DD-PBE0 on HSE06 geometries gives interstitial oxygen in InGaZnO4 in P2/m, monoclinic (Ga and Zn ordered in rows, charge +1, spin 1/2, about Cs symmetry, nucleus: In with 6 O at 2.14 to 2.26 Å, 5.71 Å from the atom with the most spin, mean of 2 alike) (remark: the state is in doubt) a quadrupole coupling eQVzz/h of ¹¹⁵In of 198 MHz and a net spin on the atom (in its Voronoi cell) of 0.000 electrons. r2SCAN-D4//ωB97X-D3(BJ) gives gaseous Te(SiH3) (name: (silyl)tellurium) (remark: not checked against measurements) a vertical ionization energy of 8.67 eV, an adiabatic ionization energy of 8.53 eV, a vertical electron affinity of 2.24 eV, an adiabatic electron affinity of 2.36 eV and an anion vertical detachment energy of 2.48 eV. DFT-HSE06 gives interstitial nitrogen in β-Ga2O3 in C2/m, monoclinic (net spin 1 μB at charge +2 and 2 μB at charge +1, in a metastable form at charge +2) (remark: such values missed their lab check) a relaxation energy (charge +2, from the geometry of charge +1) of 1.64 eV, a Huang Rhys factor (charge +2, from the geometry of charge +1) of 61, an effective phonon energy (charge +2, along the +2/+1 configuration coordinate) of 24 meV, a relaxation energy (charge +1, from the geometry of charge +2) of 1.67 eV, a Huang Rhys factor (charge +1, from the geometry of charge +2) of 60 and an effective phonon energy (charge +1, along the +2/+1 configuration coordinate) of 24 meV. rev-vdW-DF2//r2SCAN+rVV10 predicts that Mo(C6H6)2 on H-terminated Si0.5Ge0.5(100)-(2×1), with one H per dimer atom (coverage 0.82 per nm², intact) (remark: not checked against measurements; the gap nearly closes, so it's sensitive to the cell and method; one random arrangement of the alloy) has an adsorption energy (negative if bound) of -0.55 eV. harmonic transition-state theory on rev-vdW-DF2 gives the reaction Al(MeCp)I2* → AlI2* + (MeCp)* on Al/Sc-terminated Al3Sc(111) (remark: this method missed its lab check on barriers) a log10 of the forward rate constant in s⁻¹ (200 °C) of 10.2, a log10 of the forward rate constant in s⁻¹ (300 °C) of 10.6, a log10 of the forward rate constant in s⁻¹ (400 °C) of 10.9, a log10 of the backward rate constant in s⁻¹ (300 °C, per site at unit coverages) of 7.7 and a log10 of the reaction probability per collision from the gas (300 °C) of 0.0. DFT-r2SCAN predicts that a Zn atom (bonded to 4 O; 2.76 Å from the defect) at an O vacancy holding two H (charge +2; as one H on metal and a hydroxyl; the missing O was bonded to 2 In and 2 Zn; nearest metals In at 2.0 Å, Zn at 2.5 Å, In at 2.8 Å, Zn at 3.1 Å and Zn at 3.5 Å) in amorphous In-Ga-Zn oxide (In:Ga:Zn = 1:1:2) (remark: such values missed their lab check; a learned potential made the glass) has a quadrupole coupling C_Q of ⁶⁷Zn of -27.0 MHz and a field-gradient asymmetry η of 0.63. transition-state theory on rev-vdW-DF2//r2SCAN+rVV10 gives bis(ethylcyclopentadienyl)ruthenium adsorbed on a full inhibitor layer of (dimethylamino)trimethylsilane (bound by SiMe3(NMe2) + H* → SiC3H9* + C2H7N; 3.4 per nm²), less one molecule per cell, on amorphous TiO2 with 4.1 OH/nm² (1.46 nm² cell, gas at 10 Pa) (remark: not checked against measurements; one patch of a glass that a learned potential made; with estimated vibrations) a log10 of the equilibrium fractional coverage by the intact molecule, ignoring reactions (250 °C) of -6.6. RPBE on r2SCAN geometries predicts that vacancy-assisted diffusion of substitutional cobalt on nitrogen sites in TiTaN2 in I4_1/amd, tetragonal (an ordered alloy) (remark: the same calculation in r2SCAN missed its lab check) has an activation energy of diffusion at a fixed vacancy concentration of 1.92 eV. r2SCAN on HSE06 geometries predicts that a chromium substitutional on aluminum in corundum (Al2O3) (charge 0, spin 3/2, about C3 symmetry, nucleus: Al with 6 O at 1.85 to 1.98 Å, 3.53 Å from the atom with the most spin, mean of 3 alike) (remark: the isotropic part lacks core polarization) has an isotropic ²⁷Al hyperfine coupling a of 2.65 MHz and an axial ²⁷Al hyperfine coupling b (A∥ = a + 2b) of 0.60 MHz. DFT-r2SCAN gives a Ga atom (bonded to 4 O; 3.66 Å from the defect) at an O vacancy holding one H (charge +1; as H on metal; the missing O was bonded to 1 Ga and 3 Zn; nearest metals Zn at 1.7 Å, Zn at 1.8 Å, Zn at 2.6 Å, Ga at 3.2 Å and Ga at 3.2 Å) in amorphous Ga-Zn mixed oxide with a molar Ga-to-Zn ratio of 1:1 (remark: not checked against measurements; a learned potential made the glass; includes a lasting rearrangement of the glass; without the cell's charged background, about 0.2 eV higher per unit of positive charge; with the core hole its sign may differ) an initial-state Ga 1s binding-energy shift (relative to its element's mean in the defect-free film) of 0.42 eV and an initial-state Ga 1s binding-energy shift (relative to the same atom without the defect) of 0.29 eV. DD-PBE0 on HSE06 geometries predicts that the fluorine–hydrogen complex (F(O)–H(i)) in monoclinic HfO2 (charge +1, spin 1/2, on the O site with 3 Hf at a mean 2.08 Å, about C1 symmetry, nucleus: Hf with 7 O at 2.06 to 2.25 Å, 3.2 Å from the atom with the most spin) (remark: this charge is never the stable one) has a net spin on the atom (in its Voronoi cell) of 0.155 electrons. r2SCAN+rVV10 predicts that one N2 molecule in amorphous C96H54 (a-C:H, [H] = 36 at.%) (at one cell's bottleneck, in a ring of 25 C atoms, centred 1.52 Å from the nearest atom of the undisturbed glass, closest contact N to H 2.10 Å, at the transition state) (remark: the glass is a bond-switching model; for the intact gas, which may also react with the glass) has a harmonic wavenumber of the guest with the glass held still (highest mode) of 2420 cm-1, a harmonic wavenumber of the guest with the glass held still (2nd highest mode) of 340 cm-1, a harmonic wavenumber of the guest with the glass held still (3rd highest mode) of 290 cm-1, a harmonic wavenumber of the guest with the glass held still (4th highest mode) of 250 cm-1 and a harmonic wavenumber of the guest with the glass held still (5th highest mode) of 170 cm-1. rev-vdW-DF2 gives Al(acac)(CH3) on the Ru(0001) surface (acac: acetylacetonate) (remark: this method missed its lab check) a formation energy (against Al(s), CH4(g), H2O(g) and H2(g)) of 1.64 eV. scalar-relativistic PBE0 predicts that a two-atom system of uncharged He and Ba in free space (lowest electronic state found, relative to the separate atoms) (remark: not checked against measurements) has an interaction energy (0.1 Å apart) of 7459.6 eV, an interaction energy (0.125 Å apart) of 5172.7 eV, an interaction energy (0.15 Å apart) of 3794.1 eV, an interaction energy (0.2 Å apart) of 2260.4 eV, an interaction energy (0.25 Å apart) of 1442.0 eV and an interaction energy (0.3 Å apart) of 962.9 eV. r2SCAN with HSE06 band edges gives a molybdenum substitutional on aluminum in wurtzite AlN a zero phonon line (electron capture at charge +2) of 3.80 eV, a relaxation energy (electron capture at charge +2) of 0.76 eV, a mean phonon energy (electron capture at charge +2) of 96 meV, a lower bound on the Huang Rhys factor (electron capture at charge +2) of 7.9, a classical barrier to nonradiative capture (electron capture at charge +2) of 3.02 eV and an emission width at 300 K (electron capture at charge +2) of 0.65 eV. PBE0-D3(BJ)//ωB97X-D3(BJ) gives the reaction WF3(OH)(g) → WF2(OH)(g) + F(g) (remark: not checked against measurements; a ground state's spin is unsure) a bond dissociation energy at 0 K of 5.27 eV.